DFT results

When Ta3TiSi4 (Fmmm, #69) is calculated with PBE (remark: doubtful: the cell and its end members may not have kept one structure), the energy of mixing from TiSi and TaSi in the Cmmm structure is -6.859 meV/atom.